Computed values

DFT (r2SCAN) predicts that the (02-21) surface of Tl3Sb3O11 [R-3] (remark: perhaps lowered by a distortion) has a surface energy γ of 1.05 J/m2.

DFT (r2SCAN) predicts that a (100)-oriented surface of MgAgAs-type HfNiSn (ISPIN = 1) has a surface energy γ of 2.08 J/m2.

DFT (r2SCAN) predicts that the (30-1) surface of AcNi2As2 [P21/m] (no spin) has a surface energy γ of 0.98 J/m2.

DFT (r2SCAN) gives the (112) surface of orthorhombic CaTiO3 [Pnma] a surface energy γ of 1.17 J/m2.